Calculated properties

[LDA+U] cubic rubidium calcium fluoride: theoretical lowest direct bandgap = 6.698 eV [experiment: band gap = 10.9 eV]
[HSE06+D3(BJ)+SOC] MoSi2-type Al2Os: theoretical lowest direct bandgap = 1.949 eV